Simulation summary

| Crystal | Case | Method | Remark | Defect charge state in electronic equilibrium with the electrode [e] | Number of electrons transferred from the defect to the electrode (Bader) | Shortest distance across the vacancy, Hf-Hf [Å] |
|---|---|---|---|---|---|---|
| O vacancy in amorphous HfO2 stack with TiN(001) electrodes and 5.2 extra O per nm² | interface #1, 9.7 Å from the electrode's outermost atomic layer, in amorphous HfO2, CN = 4 (Hf), 8.6×10¹³/cm² | HSE06 | one site in one model; only metastable here | 2 | 0.73 | 3.37 |